{"formula": "otherwise clean Si0.5Ge0.5(001)-2×1, strained to the lattice of Si (−2.0%)", "case": "reaction SiHCl* → SiCl* + H* (decomposition of an adsorbed fragment; the group's H moves to a surface Ge atom that is bonded to its site) bridging neighbouring atoms of two dimers in one row (Si and Si), 2.36 nm² cell", "xc": "HSE06-D3(BJ)//r2SCAN+rVV10", "remark": "not checked against measurements; one random arrangement of the alloy; the reference surface relaxed to a lower form", "energy of reaction [eV]": 0.33, "E_rxn to the product, at the best site located [eV]": -0.06}
{"formula": "Ti diffusion along the coincidence interface of Mo(110) with Ti-terminated TiN(111)", "case": "14:13 coincidence cell, rotation angle 0.8°, TiN strained by 0.2% and -2.7%", "xc": "RPBE", "remark": "the same calculation in r2SCAN missed its lab check; an idealized interface", "segregation energy referenced to the solute's lowest-energy site in bulk Mo (negative values favor segregation) [eV]": 0.15}
{"formula": "hybrid organosilica glass (SiCOH) with CH2 substituted for one in four bridging oxygens (simulation cell Si32C16O48H32)", "case": "reaction Si-C + HBr → Si-Br + H-C of one molecule with one Si-C bond, pre-reaction complex at one representative 1.84 Å Si–C bond, attacked Si coordinated by 3 O and 1 C, leaving C by 2 H and 2 Si at 110°, 110° and 110° to that bond", "xc": "r2SCAN+rVV10", "remark": "the glass is a bond-switching model", "distance between the attacked Si and the leaving C [Å]": 1.84, "internuclear distance r between the attacked silicon and the bromine of the attacking molecule [Å]": 5.98, "interatomic distance between the reacting molecule's Br and the migrating H [Å]": 1.45, "distance between the leaving-group carbon and the transferring hydrogen [Å]": 4.92}
{"formula": "amorphous indium gallium zinc oxide with an atomic ratio of In:Ga:Zn = 1:3:6", "case": "Ga atom (with a share of the trapped electrons; neighbours O at 1.94, 1.94 and 2.08 Å; nearest metal Ga at 2.37 Å; 0.96 Å from the defect) at an O vacancy (charge 0; the missing O was bonded to 2 Ga and 1 Zn; nearest metals Ga at 1.0 Å, Ga at 2.0 Å, Zn at 2.4 Å, Zn at 3.1 Å and Zn at 3.6 Å)", "xc": "HSE06 on r2SCAN geometries", "remark": "such values missed their lab check; a learned potential made the glass", "NQCC C_Q for Ga-71 [MHz]": 27.8, "EFG asymmetry parameter η": 0.69}
{"formula": "Si vacancy with added 2 H near the interface of pseudomorphic Si0.75Ge0.25 on Si(001)", "case": "3.4 Å from interface 1 on the Si side", "xc": "HSE06 hybrid DFT", "remark": "one site in one model; a nearby site is lower; a lower state of another sort isn't counted; not checked against measurements", "passivation reaction energy relative to H2 molecules, with the Fermi level at Si0.75Ge0.25 midgap (negative if exothermic) [eV]": -1.62}
{"formula": "TaSi2", "sg": "P6222", "case": "free-standing 0.66 nm thick (0001) film, 3 atomic layers, 300 K, current along [11-20]", "xc": "RPBE on rescaled r2SCAN geometries", "remark": "not checked against measurements", "G_ball/W (ΔEF = -0.2 eV) [G₀/nm]": 6.81, "G_ball/W (ΔEF = -0.1 eV) [G₀/nm]": 7.03, "G_ball/W (ΔEF = +0.1 eV) [G₀/nm]": 5.46, "G_ball/W (ΔEF = +0.2 eV) [G₀/nm]": 5.14}
{"formula": "gaseous Zn(OMe)2", "case": "name: dimethoxozinc", "xc": "binary-encounter-Bethe (BEB) theory on G0W0 levels//ωB97X-D3(BJ)", "remark": "this method missed its lab check", "peak value of the total electron ionisation cross-section Q_ion [Å²]": 12.5}
{"formula": "amorphous oxide of Ga and Zn in the atomic ratio 2:1", "case": "Ga atom (bonded to 4 O; 2.88 Å from the defect) at an O vacancy holding one H (charge +1; as H on metal; the missing O was bonded to 2 Ga and 1 Zn; nearest metals Ga at 1.7 Å, Zn at 3.0 Å, Ga at 3.0 Å, Ga at 3.2 Å and Ga at 3.5 Å)", "xc": "r2SCAN meta-GGA", "remark": "not checked against measurements; a learned potential made the glass; includes a lasting rearrangement of the glass; without the cell's charged background, about 0.2 eV higher per unit of positive charge; with the core hole its sign may differ", "Ga 1s XPS binding energy shift (initial-state approximation) referenced to the mean of all Ga sites in the defect-free film [eV]": 0.04, "initial-state contribution to the Ga 1s binding energy shift, referenced to the same atom with no defect present [eV]": 0.44}
{"formula": "amorphous oxide of In and Zn in the atomic ratio 5:1", "case": "In atom (bonded to 6 O; 3.94 Å from the defect) at an O vacancy holding one H (charge +1; as H on metal; the missing O was bonded to 1 In and 2 Zn; nearest metals Zn at 1.8 Å, Zn at 1.9 Å, In at 2.0 Å, In at 3.2 Å and In at 3.7 Å)", "xc": "HSE06 on r2SCAN geometries", "remark": "such values missed their lab check, which had only other elements; a learned potential made the glass", "¹¹⁵In quadrupole coupling C_Q (eQV_zz/h) [MHz]": 356}
{"formula": "ScAl7N8", "sg": "Cm", "case": "Mn on Al's site, an ordered alloy, on the 2a site with 4 N neighbours at a mean 1.91 Å", "xc": "r2SCAN meta-GGA", "nearest-neighbour distance dNN of Mn (neighbour: N), charge +2 [Å]": 1.78, "Δr(Mn) from the lattice site, q = +2 [Å]": 0.02, "nearest-neighbour distance dNN of Mn (neighbour: N), charge +1 [Å]": 1.86, "Δr(Mn) from the lattice site, q = +1 [Å]": 0.07, "nearest-neighbour distance dNN of Mn (neighbour: N), charge 0 [Å]": 1.97, "Δr(Mn) from the lattice site, q = 0 [Å]": 0.07}
{"formula": "InGaZnO4 (R3m) with Sb on 11.1% of the Ga sites (1.4×10²¹ cm⁻³)", "case": "crystal with Ga and Zn in separate layers, periodic array of neutral dopants, at the undoped r2SCAN lattice, site symmetry m, no spin-orbit coupling", "xc": "HSE06 on r2SCAN geometries", "remark": "not checked against measurements; another form is close in energy, and other methods may prefer it", "theoretical mean energy of the in-gap impurity band above the valence band maximum [eV]": 2.23, "theoretical E_bottom(in-gap impurity band) − EV [eV]": 1.78, "theoretical in-gap impurity band top (VBM = 0) [eV]": 2.33, "occupancy of the in-gap impurity band [%]": 100, "fraction of the in-gap impurity band localized on Sb [%]": 32, "in-gap IB weight on the NN atoms of Sb [%]": 48}
{"formula": "gaseous SiCl2(SMe)", "case": "name: dichloro(methanethiolato)silicon", "xc": "binary-encounter-Bethe (BEB) theory on G0W0 levels//ωB97X-D3(BJ)", "remark": "not checked against measurements", "energy of the electron-impact ionisation cross-section maximum [eV]": 65}
{"formula": "Sn on Ru's site in amorphous Ru72B28", "case": "mean over sites", "xc": "PBEsol on r2SCAN geometries", "remark": "the same calculation in r2SCAN missed its lab check; a learned potential made the glass; some hops differ from the host atom's; only 1 site gave a value; sites were chosen for an easy hop of the host's atom", "Q − Q_self for the vacancy hop, with Ru as the self-diffusing atom (barrier difference less binding) [eV]": -1.54}
{"formula": "amorphous oxide of In and Zn in the atomic ratio 2:1", "case": "In atom (bonded to 5 O at 2.06 to 2.24 Å), pristine, quenched model 3", "xc": "r2SCAN meta-GGA", "remark": "such values missed their lab check, which had only other elements; a learned potential made the glass; the sign means little, as η is near 1", "¹¹⁵In quadrupole coupling C_Q (eQV_zz/h) [MHz]": 95, "EFG asymmetry parameter η": 0.97}
{"formula": "H3PO4 + Al(OH)2(PH2)(H2O) → P(O)(OH)2(OAl(OH)2(H2O)) + PH3 in water", "case": "un-ionized molecules at 1 M in pure water, without explicit solvation", "xc": "ωB97M-V/C-PCM//B3LYP-D4", "remark": "checked against only a few measurements", "reaction free energy at 25 °C [kJ/mol]": -140.7}
{"formula": "α-cristobalite SiO2(101) with 4.9 single silanols per nm²", "case": "band of the bend of OH bonded to Ge (one mode per cell) at the reacting site before the step Ge-O-H* + HfCl4 → Ge-O-HfCl3* + HCl (earlier: GeCl4 binds at O-H and loses Cl as HCl, then H2O replaces the grafted group's Cl with OH, releasing HCl (three times)), 1.6 nm² cell", "xc": "r2SCAN+rVV10", "remark": "not checked against measurements", "absolute IR intensity A per cell (E-field perpendicular to the surface) [km/mol]": 4.6}